Computed values

* LiSrCuF6 in P312, +2.25% uniaxial strain along [1-100]: WC total magnetic moment per atom 0.2 μB/atom
* Mo2Ru3Ni in P-6m2, +4.5% shear strain between [11-20] and [1-100]: r2SCAN total magnetic moment per atom 0.1 μB/atom
* GdYMn2Fe2Si4 in #21: PBEsol+SOC total magnetic moment per atom 1.2 μB/atom
* ErSc3In2N6 in #156: r2SCAN total magnetic moment per atom 0.2 μB/atom
* MgGd3O in Pm-3m: LDA+U+SOC (remark: not the ground state) total magnetic moment per atom 4.4 μB/atom
* ErScO2 in R-3m: PBEsol+SOC total magnetic moment per atom 0.6 μB/atom
* ErSF in #129: PBEsol+U (remark: not the ground state) total magnetic moment per atom 1.0 μB/atom
* Li3Cr2MoO6 in #12: optB86b-vdW (remark: doubtful) total magnetic moment per atom 0.2 μB/atom
* Mg4Mn4Si3Ge in #107: r2SCAN (remark: not the ground state; doubtful: the cells may be in different spin or electronic states, so their differences needn't come from the stated change) total magnetic moment per atom 0.8 μB/atom
* CsNaMoCl6 in #149: HSE12s total magnetic moment per atom 0.2 μB/atom
* TiNbCo10 in C2/m: SOGGA11 total magnetic moment per atom 0.8 μB/atom
* V2CN in #156, constrained to the Ta2CN lattice: AM05 total magnetic moment per atom 0.4 μB/atom
* Sr2Fe2OSe2F2 in #139, 12 GPa: rVV10 total magnetic moment per atom 0.7 μB/atom
* CoSnCl5F in P1, at 0.5 GPa: PBEsol total magnetic moment per atom 0.4 μB/atom
* Cu2Sb-type MnAlGe in P4/nmm, +1% uniaxial strain along [001]: WC total magnetic moment per atom 0.7 μB/atom; vs experiment: unstrained MnAlGe (Cu2Sb type, P4/nmm): saturation moment per atom = 0.567 μB (spontaneous moment)
* Sr2RuInO6 in #225, constrained to the Sr2RuAlO6 lattice: PBEsol total magnetic moment per atom 0.3 μB/atom